| Compound | Case | Method | Remark | Binding energy versus interstitial H 5.0 Å into amorphous InGaZnO$_4$, positive if bound, E$_F$ at the center of the a-InGaZnO$_4$ band gap [eV] |
|---|---|---|---|---|
| Ga vacancy with added H near the interface of amorphous SiO2 on amorphous InGaZnO4 (model 2) | 2.4 Å into the amorphous InGaZnO4 from interface 1 | HSE06 | one site in one model; includes a wider rearrangement of the stack; binding against interstitial H probably comes from the glass's unlike sites, not an attraction; not checked against measurements | 0.36 |